Computed values

Compound	Case	Method	Remark	Result
monoclinic hafnium oxide	N_O–S_O, charge 0, spin 1/2, on the O site with 4 Hf at a mean 2.20 Å and the O site with 3 Hf at a mean 2.08 Å, about C1 symmetry, nucleus: O with 4 Hf at 2.14 to 2.30 Å, 5.36 Å from the atom with the most spin	PBEsol on HSE06 geometries	this charge is never the stable one	¹⁷O hyperfine coupling (A_xx + A_yy + A_zz)/3 -5.89 MHz; A_dip(¹⁷O) (A∥ = A_iso + 2A_dip) -2.38 MHz; Voronoi spin population of the atom 0.019 electrons
α-alumina	Mo_Al, charge +2, spin 1/2, about C1 symmetry, nucleus: O with 3 Al at 1.89 to 2.05 Å and 1 Mo at 1.93 Å, 1.93 Å from the atom with the most spin	PBEsol on HSE06 geometries	-	¹⁷O hyperfine coupling (A_xx + A_yy + A_zz)/3 0.44 MHz; A_dip(¹⁷O) (A∥ = A_iso + 2A_dip) -11.8 MHz; C_Q(¹⁷O) 2.80 MHz; Voronoi spin population of the atom 0.079 electrons